- HfN3Zr2 [P-3m1]: GGA-PBEsol lattice constant a 3.200 Å, lattice constant c 7.871 Å, density 9.584 g/cm³, mean distance to the nearest neighbour 2.254 Å, shortest distance between two atoms 2.245 Å
- glaserite-type K3NaO8Se2, Se-site vanadium, substitution level 1/6: r²SCAN lattice constant a 5.850 Å, lattice constant c 7.505 Å, mean distance from the doped site to its 4 nearest neighbours 1.706 Å, change in volume per atom 0.710 %
- C2CoN2S2 [C2/m], ultrathin sheet, 2-layer slab: rVV10 cleavage energy 0.32 J/m²
- rutile HfO2, (100) surface plane, 4.8 Å thick film: GGA-PBE (remark: doubtful: it includes the strain energy of another functional's geometry) surface energy 1.19 J/m²
- C2NbTa [P-6m2]: PET-OMat-S (machine-learned potential) volume 13.3 Å³ per atom
- FeSe4Ta [Cm], ultrathin sheet, 2-layer slab: PBE+D3(BJ) (remark: doubtful) cleavage energy 0.53 J/m²
- TaN [P-62m]: r²SCAN+rVV10 density of states within about 0.4 eV of the Fermi level 0.093 states/eV per atom
- BaHf2O6Sr [Imm2]: GGA-PBEsol volume 13.9 Å³ per atom
- WReO6 [P4/mmm], neutral Re vacancy, 32-atom cell: LDA (remark: doubtful) density of states within about 0.4 eV of the Fermi level 0.443 states/eV per atom
- AsMo2P [Pmn21], (100) surface plane, 5.0 Å thick film: LDA density of states within about 0.2 eV of the Fermi level 0.562 states/eV per atom
- WC-type NNb, Nb-site Sn (SnNb), doped with 25% tin and biaxially strained by +0.75% in the (0001) plane: GGA-PBE density of states within about 0.4 eV of the Fermi level 0.276 states/eV per atom
- PtSe2, ultrathin sheet: GGA-PBE lattice constant a 3.745 Å, height between the outermost atoms 2.623 Å
- Al2PbGeI2 [P3m1], sheet, 2 layers: PBE+D3(BJ) mean distance to the nearest neighbour 2.831 Å, height between the outermost atoms 20.63 Å, mean spacing of the layers 12.02 Å
- CrCuS2 [R3m], Cr-site Zn (ZnCr), substitution level 1/7: mBJ (remark: doubtful: the moment doesn't fit the electron count, so bands are partly filled on this k-mesh) net spin moment of the cell 17.15 μB, largest spin moment on one atom 2.752 μB
- AsGaInSb [P3m1], (11-20) surface plane, 8.6 Å thick film: GGA-PBEsol mean distance to the nearest neighbour 2.559 Å, distance between the film's outermost nuclei 7.590 Å, shortest distance between two atoms 2.452 Å
- Ni2O4Si [Fd-3m], Si-site Sn (SnSi), substitution level 1/4: GGA-PBEsol net spin moment of the cell 16 μB, largest spin moment on one atom 1.547 μB